Calculations on a neutral Pt-on-Zn antisite (8-fold site) in Mg5PtZn4 (P4/mmm) (40-atom cell, from the pure elements) with r2SCAN meta-GGA (remark: doubtful) yield an energy of formation of -1.87 eV.
With DFT (PBEsol), we obtain for the La_Sr^{×} defect in SrLa2Ag (P4mm) (relative to the pure elements, supercell of 32 atoms) an energy of formation of 0.08 eV.
With r2SCAN meta-GGA, we obtain for the S_Se^{×} defect in V5Se2S2 (C2/m) (relative to the pure elements, supercell of 27 atoms) an energy of formation of -0.64 eV.
With r2SCAN+D3(BJ), we obtain for the V_Y^{×} defect (6-fold site) in Y2SSe2 (Cmcm) (relative to the pure elements, supercell of 30 atoms) (remark: doubtful: the cell, or its vacuum, may be too small for this result) an energy of formation of 7.81 eV.